| crystal | system | method | remark | result |
|---|---|---|---|---|
| inward diffusion of C at the Pd(111) surface | 1.7 C atoms/nm², from its most stable site on the surface to that up to 2.15 Å deep | BEEF-vdW on rescaled rev-vdW-DF2 geometries | - | overall electronic energy barrier (w/o ZPVE) 0.19 eV |
| Si(111), with one H on each top Si atom | etch step (*Si)SiH2(OH) + H(g) → *Si• + SiH3(OH)(g) (H• breaking the last Si-Si back bond), 1.15 nm² cell | HSE06-D3(BJ)//r2SCAN+rVV10 with a ωB97M-V cluster correction | r2SCAN+rVV10 missed its lab check on barriers; a state may be no true minimum; no saddle was found; semilocal DFT tends to lower or remove radicals' barriers | overall barrier height (greatest energy of any state above any preceding one, desorption steps included) 0.28 eV |
| H-covered Si(001)-2×1, with one P atom just under the site | reaction H(g) + H* → H2(g) (abstraction by a radical) at a surface Si atom, 2.36 nm² cell | HSE06-D3(BJ)//r2SCAN+rVV10 | r2SCAN+rVV10 missed its lab check on barriers; no saddle was found | overall kinetic barrier for reaction and desorption (largest cumulative climb between any state and a later one) 0.08 eV |
| Ru(0001) + 8.9 F nm⁻² (terrace) | etch step *RuOF2 + *F → RuOF3(g) (the Ru is an adatom, and takes F from the terrace), periodic surface cell, 1.01 nm² in area | RPBE//r2SCAN+rVV10 | not checked against measurements; the open-shell product is less sure | overall barrier height with desorption, max(E_j − E_i) for state j after state i 1.26 eV |
| inward hopping of N at the Si termination of TaSi2(10-12) | 1.0 × 10¹⁴ N atoms/cm², migration from the most favorable site no deeper than 2.15 Å to the most favorable one 2.15–4.3 Å deep | rev-vdW-DF2 | not checked against measurements; the saddle leads to a state with a displaced host atom | overall electronic energy barrier (w/o ZPVE) 1.32 eV |
| hydroxylated α-quartz SiO2(0001) (9.7 geminal silanols/nm²) | etch step (*O)SiF3 + PF5(g) → *OPF4 + SiF4(g) (PF5 breaking the last Si-O back bond; once the site has reacted with 1 HF), simulation box with 1.44 nm² in-plane area | r2SCAN+rVV10 | this method missed its lab check on barriers; includes a rearrangement after desorption; the saddle covers only part of the step | overall barrier height (greatest energy of any state above any preceding one, desorption steps included) 2.91 eV |
| diffusion of subsurface H toward the Si-terminated C54-TiSi2(111) surface | axes a < b < c, 1.5 H atoms/nm², from its most stable site up to 2.15 Å deep to that on the surface | RPBE on rescaled rev-vdW-DF2 geometries | not checked against measurements; the clean surface is partly reconstructed | overall electronic energy barrier (w/o ZPVE) 0.02 eV |
| hydroxylated monoclinic ZrO2(-111) surface bearing 4.5 bridging OH/nm² | etch step *Zr + *OH + HF(g) + NH3(g) → *Zr-F + H2O(g) + NH3(g) (HF turning OH into H2O, with NH3 as the proton's relay), periodic surface cell, 1.33 nm² in area | HSE06-D3(BJ)//r2SCAN+rVV10 | not checked against measurements; no saddle was found; the barrier from the intact adsorbed state is unknown | overall barrier height with desorption, max(E_j − E_i) for state j after state i 1.80 eV |